DFT results

According to r²SCAN ΔSCF on r²SCAN+rVV10 geometries, a surface Mo atom (bonded to H and 10 Mo, and to C of the adsorbate; level with the adsorbate-free surface's top heavy atom) beside reacted AlEt3 (split into C4H10Al (on Mo) and C2H5 (on Mo)) on clean Mo(110) (surface coverage 0.89 nm⁻²) (remark: its lab check passed, but had no case like this; other products may be lower) has a Mo 3d5/2 core-electron binding energy (CEBE) from E_F on a scale anchored to one measured line of 227.76 eV, an E_B(Mo 3d5/2) − E_B(substrate Mo 3d5/2) of -0.14 eV, a Mo 3d5/2 core-level shift excluding final-state screening, relative to the same line of the substrate of 0.01 eV and a final-state term of ΔE_B(Mo 3d5/2) relative to the substrate peak of -0.15 eV.